First-principles data

compound, symmetry, functional, result
La3Cu2Sn3, Cmcm, DFT (r2SCAN), density of states at the Fermi level with spin-orbit coupling 0.48 per eV per atom
La8RuSn2, C2/m, DFT (r2SCAN), density of states at the Fermi level with spin-orbit coupling 1.01 per eV per atom
VAsTe4, C2/m, r²SCAN+rVV10, density of states at the Fermi level with spin-orbit coupling 0.27 per eV per atom
TiTcRuSb, F-43m, DFT (r2SCAN), density of states at the Fermi level with spin-orbit coupling 0.011 per eV per atom
Nd3Bi7, Immm, r²SCAN+rVV10, density of states at the Fermi level with spin-orbit coupling 0.46 per eV per atom
Sr3Au2Sn3, Cmcm, DFT (r2SCAN), density of states at the Fermi level with spin-orbit coupling 0.41 per eV per atom
Tl2AgSn3S8, R3m, r²SCAN+rVV10, density of states at the Fermi level with spin-orbit coupling 0.28 per eV per atom
WNi8Ir2, P-1, DFT (r2SCAN), density of states at the Fermi level with spin-orbit coupling 1.02 per eV per atom; binding energy per atom relative to free atoms (SOC included) 5.19 eV atom⁻¹
Ba2Pt3Zn6, P-62m, DFT (r2SCAN), density of states at the Fermi level with spin-orbit coupling 0.38 per eV per atom
Cs2TlCu2F7, I4/mmm, DFT (r2SCAN), density of states at the Fermi level with spin-orbit coupling 0.14 per eV per atom
HfNbTe4, C2/m, r²SCAN+rVV10, density of states at the Fermi level with spin-orbit coupling 0.52 per eV per atom
Ba2Pt6SiSb, C2/m, DFT (r2SCAN), density of states at the Fermi level with spin-orbit coupling 0.37 per eV per atom
Sr3Y4Te8, C2/m, r²SCAN+rVV10, density of states at the Fermi level with spin-orbit coupling 0.30 per eV per atom
Ca2Au3, Cmcm, DFT (r2SCAN), density of states at the Fermi level with spin-orbit coupling 0.40 per eV per atom
Cu2PtIn, P4/mmm, DFT (r2SCAN), density of states at the Fermi level with spin-orbit coupling 0.37 per eV per atom
Ba6NiAu2, Pnnm, DFT (r2SCAN), density of states at the Fermi level with spin-orbit coupling 0.64 per eV per atom